{"formula": "LaAu2ZnGa", "sg": "I-4m2", "xc": "r2SCAN+D3(BJ)", "theoretical band gap [eV]": 0.00}
{"formula": "ordered GaP0.5Sb0.5", "sg": "R3m, No. 160", "xc": "revPBE0+SOC", "theoretical band gap [eV]": 0.68}
{"formula": "Sn2CSi", "sg": "P-6m2, No. 187", "xc": "HSE06", "theoretical band gap [eV]": 0.00}
{"formula": "Ca3AlO", "sg": "Pm-3m, No. 221", "xc": "SG4", "theoretical band gap [eV]": 0.00}
{"formula": "Sr2ScAg3", "sg": "P4/mmm, No. 123", "xc": "HSE06", "theoretical band gap [eV]": 0.00}
{"formula": "LuAuO2", "sg": "R-3m, No. 166", "xc": "DD-RSH-CAM", "theoretical band gap [eV]": 4.27}
{"formula": "Li2SnF6", "sg": "P-31m, No. 162", "xc": "DD-RSH-CAM", "theoretical band gap [eV]": 12.33}
{"formula": "ordered In0.4Ga0.6P0.8Sb0.2", "sg": "R3m, No. 160", "case": "(0001) in-plane biaxial strain of -0.8%", "xc": "HSE06", "theoretical band gap [eV]": 0.37}
{"formula": "Te2Se", "sg": "P63mc", "case": "+2% uniaxial strain along [1-100]", "xc": "GW (G0W0@r2SCAN)", "theoretical band gap [eV]": 0.61}
{"formula": "PbCd2Te3", "sg": "Imm2, No. 44", "xc": "DD-RSH-CAM", "theoretical band gap [eV]": 1.99}
{"formula": "ordered Ge0.5Si0.5O2", "sg": "Cmmm, No. 65", "case": "under 6 GPa", "xc": "LDA", "theoretical band gap [eV]": 3.23}
{"formula": "Ga4As2BiP", "sg": "I-4, No. 82", "xc": "r2SCAN", "theoretical band gap [eV]": 0.36}
{"formula": "TiZr3SSe7", "sg": "P3m1", "xc": "HSE06+D3(BJ)", "theoretical band gap [eV]": 0.42}
{"formula": "FeNi5Zn2C2", "sg": "I4/mmm, No. 139", "xc": "HSE06", "theoretical band gap [eV]": 0.00}
{"formula": "WRu3Co2", "sg": "P-6m2, No. 187", "xc": "HISS", "theoretical band gap [eV]": 0.00}
{"formula": "ZrCl3Br", "sg": "Pmn2_1, No. 31", "case": "with the lattice vectors of SnCl3Br", "xc": "B3LYP", "theoretical band gap [eV]": 5.42}